Calculated properties

formula	space group	system	functional	remark	result
α-NiK$_3$O$_2$	-	-	r²SCAN	-	bulk modulus B$_0$ 27 GPa
ordered Ge$_{0.5}$Si$_{0.5}$(10$\bar{1}$1) surface	R$\bar{3}$m, No. 166	-	r²SCAN	-	specific surface energy 1.30 J/m^2
Zn$_3$Ag$_3$Sc$_4$(110) surface	P4/mmm, No. 123	-	r²SCAN	-	specific surface energy 1.30 J/m^2
MoMgO$_4$	P$\bar{1}$, No. 2	-	r²SCAN	-	calculated density 2.88 g/cm³; energy above the convex hull of competing phases 26 meV atom⁻¹; atomization energy per atom 5.58 eV per atom
Rb$_5$NaAl$_3$O$_{12}$B$_3$	P1, No. 1	-	a learned potential, on slabs that it relaxed and DFT didn't	-	Wulff-averaged surface energy from slabs optimized by a machine learning interatomic potential without DFT relaxation 0.55 J/m^2; fractional contribution of the dominant facet family to the Wulff surface area, using MLFF-relaxed rather than DFT-relaxed slabs 44 %; equilibrium morphology flatness from MLFF-optimised slabs without DFT re-optimisation 1.71; equilibrium crystal shape (ECS) elongation from MLFF-relaxed slabs without DFT relaxation 1.65; equilibrium morphology sphericity (slabs optimised by ML potential, not by DFT) 0.82
Sn$_2$ZnCo$_3$	P$\bar{6}$m2, No. 187	-	r²SCAN	-	ΔH$_f$ 0.05 eV per atom
CsTa9W4GaBi4	P2/m	-	r²SCAN	-	volume per atom 23.3 A^3/atom
MgAs2O5	P-1	-	r²SCAN	-	calculated density 3.31 g/cm³; energy above the convex hull of competing phases 24 meV atom⁻¹; atomization energy per atom 4.49 eV per atom
GeMo$_2$O$_6$(101) surface	P4$_2$/mnm, No. 136	-	r²SCAN	-	specific surface energy 1.62 J/m^2
CuSbTe	C2/m, No. 12	-	vdW-DF3-opt2	-	calculated density 6.27 g/cm³; energy above the convex hull of competing phases 123 meV atom⁻¹; DOS(E$_F$) 0.17 per eV per atom
Ni$_4$ThSrGe$_2$As$_2$	P4/mmm, No. 123	-	r²SCAN	-	modulus of rigidity (G) 44 GPa; modulus of elasticity in tension 111 GPa
Ga$_2$O$_3$	P$\bar{3}$m1, No. 164	-	DD-r2SCANH with spin-orbit coupling	-	smallest vertical gap relative to the band gap E$_g$, both from DD-r2SCANH 0.39 eV
Ba$_2$OTe	P4/nmm, No. 129	-	r2SCAN+rVV10	-	ΔH$_f$ -2.52 eV per atom
Re6OsCN2	P-6m2	-	r²SCAN	with spin-orbit coupling	energy above the convex hull of competing phases 47 meV atom⁻¹
Mg$_5$N$_2$Te$_2$(001) surface	Pbam, No. 55	-	r2SCAN+rVV10	-	specific surface energy 0.82 J/m^2
W$_3$Ti(112) surface	Immm, No. 71	-	r²SCAN	-	work function Φ 4.80 eV
NaMoO3	Cmcm	(131) surface	r²SCAN	-	work function Φ 3.35 eV
V$_4$Ag$_{11}$O$_{16}$	P1, No. 1	-	r2SCAN+U	-	largest atom-resolved magnetic moment 0.06 Bohr magnetons; saturation magnetic polarisation J$_s$ 0.01 T; magnitude of the spin polarisation of the Fermi-level density of states 22 %
CdHg$_2$	R3m, No. 160	-	vdW-DF-cx	-	ΔH$_f$ 0.02 eV per atom
IrPt4Cu9Ga2	P4/mmm	-	r2SCAN+rVV10	-	net spin moment 0.00 μB/atom
RuLa$_6$I$_{10}$(001) surface	P$\bar{1}$, No. 2	-	r²SCAN	-	r2SCAN E$_{ads}$(H$_2$, molecular) -0.07 eV
Si$_5$O$_{25}$As$_6$(10$\bar{1}$4) surface	R$\bar{3}$, No. 148	against: CdTe	HSE06, as a correction to r2SCAN+rVV10	-	ionisation energy calculated with HSE06 10.95 eV; HSE06 electron affinity 5.09 eV
ZnBa$_3$O$_4$	P4/mmm, No. 123	-	HSE06	-	computed band gap 3.30 eV
Cr$_3$AsN	I4/mcm, No. 140	-	r²SCAN	-	ΔH$_f$ -0.37 eV per atom
CsZr2Au3Ga3	P-6m2	-	r2SCAN+rVV10	-	volume per atom 22.8 A^3/atom
HgPbLi$_2$Te$_4$	I$\bar{4}$2m, No. 121	Cu$_{i}$ center	r2SCAN+rVV10	-	net cell magnetic moment change ΔM for one added Cu atom 0.00 Bohr magnetons
Ru$_3$Nb$_2$Ge$_2$(01$\bar{1}$5) surface	R3m, No. 160	-	r²SCAN	may be polar	specific surface energy 2.27 J/m^2
Cu2GaAlTe4	I-4	interstitial H	the study of a defect (r2SCAN, against HSE06's band edges)	-	mid-gap defect formation energy in the most favourable chemical-potential limit 1.84 eV
HgCd2F6	Immm	-	r2SCAN+rVV10	-	net spin moment 0.00 μB/atom
Be$_{15}$Co$_8$Ti$_6$(100) surface	Fm$\bar{3}$m, No. 225	-	r²SCAN	-	specific surface energy 2.33 J/m^2
Ru$_2$B(01$\bar{1}$2) surface	P$\bar{3}$m1, No. 164	-	r²SCAN	-	work function Φ 4.79 eV
VInO$_4$(011) surface	P$\bar{1}$, No. 2	-	r2SCAN+rVV10	-	specific surface energy 0.78 J/m^2